Calculated properties

Fe$_{2}$Ir$_{2}$YZr (space group Imm2) was studied in r2SCAN, where its density equals 11.29 g/cm³, its cohesive energy equals 6.15 eV/atom and its states at Fermi level equals 0.573 per eV per atom. Within r2SCAN, CCoNa (space group Cmce) is found to have a density of 3.70 g/cm³, a cohesive energy of 4.15 eV/atom and a states at Fermi level of 0.184 per eV per atom. Ge$_{3}$LuSc$_{2}$V$_{3}$ (space group Immm) was studied in r2SCAN, where its density equals 6.43 g/cm³, its energy above competing phases equals 3 meV/atom, its cohesive energy equals 4.92 eV/atom and its states at Fermi level equals 0.41 per eV per atom. Sr2HfZn (space group Pmma) was studied in r2SCAN, where its energy of formation equals -0.13 eV/atom. Within r2SCAN, Ga$_{2}$IrO$_{6}$ (space group P312) is found to have a net moment of 0.00 μB/atom. GaHf$_{3}$InSiTa$_{2}$ (space group P2$_{1}$/m) was studied in r2SCAN, where its net moment equals 0.00 μB/atom. Within r2SCAN, the (10-11) surface plane of Mn$_{4}$Os$_{3}$Tc (space group P-6m2) is found to have a surface energy of 2.64 J/m2. Ni7(TeO3)6Cl2 (space group R-3) was studied in r2SCAN+U, where its largest atomic moment equals 1.70 μB, its magnetisation equals 0.00 T and its lead of parallel spins over the best other order equals -2 meV per magnetic atom. InPd$_{2}$ (space group Pnma) was studied in r2SCAN+rVV10, where its calculated band gap equals 0.00 eV. Ge$_{3}$Zr$_{2}$ (space group Immm) was studied in r2SCAN, where its energy of formation equals -0.68 eV/atom. Zn3Mo2N4 (space group R-3m) was studied in r2SCAN, where its density equals 7.91 g/cm³, its energy above competing phases equals 46 meV/atom, its cohesive energy equals 4.21 eV/atom and its states at Fermi level equals 0.00 per eV per atom. CuGa2Si2N5 (space group Pbcn) was studied in r2SCAN, where its energy of formation equals -0.74 eV/atom. Mn4Rh3Pt (space group R-3m) was studied in r2SCAN, where its net moment equals 0.00 μB/atom. Within PBEsol, CoMo (space group P2$_{1}$/m) is found to have a density of 10.06 g/cm³, an energy above competing phases of 152 meV/atom and a states at Fermi level of 0.90 per eV per atom. Within r2SCAN, Ba$_{3}$SnTe (space group Pnma) is found to have a volume of 45.1 Å³/atom. SrZr3CS5 (space group Pnma) was studied in r2SCAN, where its volume equals 20.8 Å³/atom. half-Heusler NiSbY was studied in r2SCAN, where its shear modulus equals 61 GPa and its Young's modulus equals 152 GPa. Within PBEsol, orthorhombic O$_{3}$RhSr is found to have a volume of 13.0 Å³/atom. Within r2SCAN, the (001) surface plane of BCo$_{2}$ (space group I4/mcm) is found to have a surface energy of 2.79 J/m2. Within r2SCAN+rVV10, AuScTe$_{3}$ (space group C2/m) is found to have a calculated band gap of 0.00 eV. As$_{6}$Ni$_{4}$Sn$_{7}$ (space group R-3) was studied in r2SCAN, where its shear modulus equals 37 GPa and its Young's modulus equals 97 GPa. Hf6AlP2 (space group Pnnm) was studied in r2SCAN+rVV10, where its energy of formation equals -0.84 eV/atom. rock-salt LaO (space group Fm-3m) was studied in r2SCAN, where its energy of formation equals -3.06 eV/atom. Within r2SCAN+U, MnReF6 (space group P2/c) is found to have a net moment of 0.00 μB/atom. CuScSnS3 (space group Cmc21) was studied in DD-r2SCANH with spin-orbit coupling, where its calculated band gap equals 1.82 eV. Within PBEsol, GaIr$_{2}$Mn (space group P4/mmm) is found to have a volume of 13.4 Å³/atom. Cu$_{2}$Fe$_{2}$S$_{5}$W (space group P1) was studied in r2SCAN+rVV10, where its volume equals 17.7 Å³/atom. Within r2SCAN, AlAsCaO$_{6}$Sr (space group Cm) is found to have a density of 5.19 g/cm³, an energy above competing phases of 112 meV/atom and a cohesive energy of 5.40 eV/atom. FeTaO4 (space group P2/c) was studied in r2SCAN+U+rVV10, where its density equals 7.56 g/cm³ and its energy above competing phases equals 70 meV/atom. AlC$_{3}$N$_{5}$ (space group Pmmn) was studied in r2SCAN+rVV10, where its energy of formation equals -0.18 eV/atom. Within r2SCANh, O$_{6}$PbY$_{2}$Zr (space group R3) is found to have a calculated band gap of 4.42 eV. Within r2SCAN, AsCa$_{2}$CuGe$_{2}$ (space group R3m) is found to have a net moment of 0.00 μB/atom.